Computed values

| Compound | Case | Theory | Remark | Result |
|---|---|---|---|---|
| loss of one H atom from adsorbed N₂H₄ to the Mo(321) surface, leaving NH₂NH* and H*, at a (CH₃)₃CN precoverage of 3.0 per nm² | in-plane cell area 1.67 nm² | r2SCAN+rVV10//rev-vdW-DF2 | the same calculation in rev-vdW-DF2 missed its lab check on clean surfaces' barriers; the layer has a lower arrangement that the search missed; the search may have missed a lower arrangement of the layer; any barrier to entering the layer is left out | transition-state energy referenced to the vapor-phase reactant -1.18 eV |
| reaction Al(CH3CH(CH2)CH3)3* → Al(CH3CH(CH2)CH3)2* + CH3CH(CH2)CH3* on Al-terminated RuAl(100) precovered with 6.2 CO per nm² | in-plane cell area 1.61 nm² | RPBE//rev-vdW-DF2 | the barrier may be far too high, as the path may not begin at the reactant's lowest pose; the layer rearranges into a higher form than its reference, and a lower one may exist; any barrier to entering the layer is left out; only an estimate, as no saddle converged | transition-state energy referenced to the vapor-phase reactant 2.82 eV |
| conversion of surface-bound SiH(CH₃)₃ to surface-bound Si(CH₃)₃ and one H adatom on Ir(111) with acac preadsorbed at an areal density of 3.1 nm⁻² | 1.61 nm² cell, acac: acetylacetonate | RPBE//rev-vdW-DF2 | the layer has a lower arrangement that the search missed; the barrier may be too high, as the path starts above the reactants' lowest state; the layer rearranges into a higher form than its reference, and a lower one may exist; the search may have missed a lower arrangement of the layer | transition-state energy referenced to the vapor-phase reactant 3.44 eV |
| the reaction CH3OH* → CH3O* + H* on Ru(0001) precovered with 9.8 CO per nm² | 1.02 nm² cell | r2SCAN+rVV10//rev-vdW-DF2 | the same calculation in rev-vdW-DF2 missed its lab check on clean surfaces' barriers; the barrier may be too high, as the path starts above the reactants' lowest state; any barrier to entering the layer is left out | transition-state energy referenced to the vapor-phase reactant -0.16 eV |
| decomposition of NbBr₅* to NbBr₄* + Br* over silicon-terminated NbSi₂(101̄2) with preadsorbed hydrogen (9.8 atoms/nm²) | in-plane cell area 1.53 nm² | r2SCAN+rVV10//rev-vdW-DF2 | the same calculation in rev-vdW-DF2 missed its lab check on clean surfaces' barriers; the surface itself rearranges; the layer rearranges into a higher form than its reference, and a lower one may exist | transition-state energy referenced to the vapor-phase reactant -1.38 eV; ΔΔE_TS (covered − clean, each vs. gas phase) 1.48 eV |
| decomposition of TaF₅* to TaF₄* + F* over silicon-terminated TaSi₂(101̄2) with preadsorbed tantalum (17.7 atoms/nm²) | in-plane cell area 1.53 nm² | RPBE//rev-vdW-DF2 | the layer has a lower arrangement that the search missed; the surface itself rearranges; a lower path, on which other bonds change too, may exist | transition-state energy referenced to the vapor-phase reactant -2.49 eV; ΔΔE_TS (covered − clean, each vs. gas phase) -3.19 eV |
| the reaction RhCl(CO)2* → RhCl(CO)* + CO* on Rh(211) precovered with 5.6 Al per nm² | 1.07 nm² cell | optB88-vdW//rev-vdW-DF2 | the same calculation in rev-vdW-DF2 missed its lab check on clean surfaces' barriers | transition-state energy referenced to the vapor-phase reactant -4.18 eV; ΔΔE_TS (covered − clean, each vs. gas phase) 0.09 eV |
| decomposition of SiH₃N(CH₃)₂* to SiH₂N(CH₃)₂* + H* over silicon-terminated Mo₃Si(110) with preadsorbed fluorine (14.8 atoms/nm²) | in-plane cell area 1.35 nm² | optB88-vdW//rev-vdW-DF2 | the same calculation in rev-vdW-DF2 missed its lab check on clean surfaces' barriers; the surface itself rearranges; counts from the reactant's rearranged layer; the top may be too high, as its layer is in a higher form than the reactant's; may include a further rebuilding of the surface; any barrier to entering the layer is left out; the saddle is mainly another motion than the bond's breaking | transition-state energy referenced to the vapor-phase reactant 0.24 eV |